{"compound": "Au2AsPS8", "space_group": "P-4", "method": "HSE", "calculated band gap [eV]": 1.38}
{"compound": "C6H8N3O5Re", "space_group": "P-1", "system": "under an applied pressure of 4 GPa", "method": "HSE06+D3(BJ)", "calculated band gap [eV]": 4.17}
{"compound": "MoTi4N5", "space_group": "I4/mmm", "method": "TM", "calculated band gap [eV]": 0.00}
{"compound": "Li6PO5I", "space_group": "F-43m", "system": "biaxial ε∥ = +3%, (001) plane", "method": "DD-PBE0", "calculated band gap [eV]": 7.94}
{"compound": "NbSe2", "space_group": "Pa-3", "method": "GFN1-xTB (tight binding)", "calculated band gap [eV]": 0.00, "observed": "NbSe2 (trigonal prismatic polymorph): band gap 0 eV (a metal, no gap)"}
{"compound": "AgGaSe2O8", "space_group": "C2/m", "system": "+3.6% uniaxial strain along [001]", "method": "HSE", "calculated band gap [eV]": 3.38}
{"compound": "TaPdTe4", "space_group": "Cm", "method": "HSEsol", "calculated band gap [eV]": 0.00}
{"compound": "B2Al2NP3", "space_group": "P3m1", "system": "+1% axial strain in the [11-20] direction", "method": "GGA-PBEsol", "calculated band gap [eV]": 0.00}
{"compound": "Na4LiI5", "space_group": "R-3m", "system": "biaxial ε∥ = -1%, (11-20) plane", "method": "HSE", "calculated band gap [eV]": 4.69}
{"compound": "V2IrNi2Si4", "space_group": "P3m1", "system": "-2% uniaxial strain along [0001]", "method": "PBEsol+DMFT", "calculated band gap [eV]": 0.00}
{"compound": "CaS", "space_group": "P6_3/mmc", "method": "LDA+SOC", "calculated band gap [eV]": 2.54, "observed": "CaS (Fm-3m): band gap 4.41 eV"}
{"compound": "LiScSeTe", "space_group": "R3m", "method": "SCAN+rVV10", "calculated band gap [eV]": 1.09}